Calculated properties

formula	space group	case	measured	functional	remark	result
Sr2TiRuO6	I4/m	+2.4% biaxial strain in the (001) plane	-	LAK	-	DOS within ~0.2 eV of EF 0.222 states/eV per atom; spin polarization near the Fermi level -100 %; maximum spin magnetic moment on a single atom 1.428 μ_B
TcN	P6_3/mmc, No. 194	-	-	SCAN	-	DOS within ~0.2 eV of EF 0.624 states/eV per atom; average vF 5.569 10⁵ m/s
Na2CdGe	F-43m, No. 216	-	-	PBE+SOC	-	DOS within ~0.2 eV of EF 0.123 states/eV per atom
ScCu2	I4/mmm, No. 139	-	-	r²SCAN	-	DOS within ~0.2 eV of EF 0.363 states/eV per atom; average vF 5.305 10⁵ m/s
Cu2MnGaSe4	I-4, No. 82	+0.5% [001] uniaxial strain	-	GGA-PBEsol	-	DOS within ~0.2 eV of EF 0.313 states/eV per atom; spin polarization near the Fermi level 99.90 %; maximum spin magnetic moment on a single atom 3.817 μ_B; E_strained − E_unstrained 0.043 meV per atom; σ (uniaxial, tension positive) 0.188 GPa
antiperovskite La3AlC	-	shear strain of +3.6% between the [110] and [001] directions	-	DFT-LDA	-	DOS within ~0.2 eV of EF 0.739 states/eV per atom; E_strained − E_unstrained 3.771 meV per atom; shear stress 1.232 GPa
gamma-ZrH	P4_2/mmc, No. 131	-	-	revTPSS	-	DOS within ~0.2 eV of EF 0.522 states/eV per atom; average vF 3.669 10⁵ m/s
Lu4PtAuAg2	R-3m, No. 166	-	-	PBE+SOC	-	DOS within ~0.2 eV of EF 0.531 states/eV per atom
Cr2PAs	Pmn21	+3% uniaxial strain along [010]	-	TPSS	-	DOS within ~0.2 eV of EF 0.819 states/eV per atom; spin polarization near the Fermi level 39.41 %; maximum spin magnetic moment on a single atom 1.122 μ_B
Sr2N	R-3m, No. 166	lattice fixed to that of Ba2N	-	DFT-LDA	-	DOS within ~0.2 eV of EF 0.332 states/eV per atom; average vF 4.858 10⁵ m/s
Ti3Nb2N5	R-3m, No. 166	under 12 GPa pressure	-	GGA-PBE	-	DOS within ~0.2 eV of EF 0.411 states/eV per atom
SnGe2Si5	P3m1	at 2 GPa	-	r²SCAN	-	DOS within ~0.2 eV of EF 0.101 states/eV per atom
zinc-blende FeN	-	+0.5% biaxial strain parallel to (001)	-	GGA-PBE	-	DOS within ~0.2 eV of EF 0.654 states/eV per atom; average vF 3.647 10⁵ m/s; E_strained − E_unstrained 0.336 meV per atom; ⟨σ∥⟩ (tension positive) 1.202 GPa
TiBr3	-	sheet	-	GGA-PBEsol	-	DOS within ~0.2 eV of EF 0.517 states/eV per atom; spin polarization near the Fermi level 99.76 %; maximum spin magnetic moment on a single atom 0.776 μ_B
Ta2S5	Cmmm, No. 65	-	-	DFT-LDA	-	DOS within ~0.2 eV of EF 0.560 states/eV per atom
fcc Fe	-	-	-	GGA-PBE	not the ground state; doubtful	DOS within ~0.2 eV of EF 1.571 states/eV per atom
MgCuGe2O6	R3, No. 146	under 6 GPa pressure	-	GGA-PBEsol	-	DOS within ~0.2 eV of EF 0.392 states/eV per atom; spin polarization near the Fermi level -99.94 %; maximum spin magnetic moment on a single atom 0.620 μ_B
α-MnS	Fm-3m	at 3 GPa	MnS (α, Fm-3m) at ambient pressure: ordered moment 5 μB (for Mn, 4.2 K)	DFT-LDA	not the ground state	DOS within ~0.2 eV of EF 0.709 states/eV per atom; average vF 5.323 10⁵ m/s; spin polarization near the Fermi level -25.00 %; maximum spin magnetic moment on a single atom 3.723 μ_B
CsCl-type LiAu	Pm-3m	-	-	WC	-	DOS within ~0.2 eV of EF 0.237 states/eV per atom
NiAgCu4	R-3m, No. 166	-	-	vdW-DF-cx	doubtful: it relaxed to a cell whose proportions differ from the given one's by over 8%	DOS within ~0.2 eV of EF 0.471 states/eV per atom
CsCl-type TiAl	-	-	-	DFT-LDA	-	DOS within ~0.2 eV of EF 1.148 states/eV per atom; average vF 2.648 10⁵ m/s; relative energy E_rel (reference: P-6m2 structure) -17.93 meV per atom
Nb2RuCo	P4/mmm	-	-	GGA-PBEsol	not the ground state	DOS within ~0.2 eV of EF 1.094 states/eV per atom; average vF 2.851 10⁵ m/s; spin polarization near the Fermi level -7.07 %; Voigt–Reuss–Hill shear modulus 47.37 GPa; Hill Young's modulus EH 132.9 GPa; elastic constant C11 282.4 GPa
MnNiAl2	P4/mmm	-	-	r²SCAN	-	DOS within ~0.2 eV of EF 0.547 states/eV per atom; average vF 4.669 10⁵ m/s; spin polarization near the Fermi level -8.66 %; maximum spin magnetic moment on a single atom 2.689 μ_B
PTaC2	P3m1, No. 156	-	-	DFT-LDA	-	DOS within ~0.2 eV of EF 0.266 states/eV per atom
ZrV2SSe5	P3m1, No. 156	-3.6% (0001) biaxial strain, out-of-plane dimension fixed	-	PBE+D3(BJ)	-	DOS within ~0.2 eV of EF 0.476 states/eV per atom; spin polarization near the Fermi level 0.61 %; maximum spin magnetic moment on a single atom 0.675 μ_B; E_strained − E_unstrained 20.07 meV per atom; ⟨σ∥⟩ (tension positive) -4.726 GPa
Ni2CuSn	R3m, No. 160	+2% biaxial strain parallel to (0001)	-	GGA-PBE	-	DOS within ~0.2 eV of EF 0.533 states/eV per atom
WMoIrCu	Pmm2, No. 25	-	-	LAK	-	DOS within ~0.2 eV of EF 0.599 states/eV per atom; average vF 4.401 10⁵ m/s
Nb4VC5	R-3m, No. 166	-1% biaxial strain parallel to (11-20)	-	BLYP	-	DOS within ~0.2 eV of EF 0.428 states/eV per atom
Li2AuSn	F-43m, No. 216	under 3 GPa pressure	-	optB88-vdW	-	DOS within ~0.2 eV of EF 0.251 states/eV per atom; average vF 10.61 10⁵ m/s
WTi3Si4	Pmm2, No. 25	under uniaxial strain of -1.5% in the [001] direction, other dimensions fixed	-	GGA-PBEsol	doubtful: the average over energy may be far from the value at the Fermi level itself, and can even change the other way	DOS within ~0.2 eV of EF 0.474 states/eV per atom
Li2Ba2Cd3Sn3	Cm, No. 8	-2.25% biaxial strain parallel to (100)	-	GGA-PBEsol	-	DOS within ~0.2 eV of EF 0.493 states/eV per atom
MoVS4	P-6m2	-	-	PBE+D3(BJ)	-	DOS within ~0.2 eV of EF 0.315 states/eV per atom; spin polarization near the Fermi level -36.60 %; maximum spin magnetic moment on a single atom 0.606 μ_B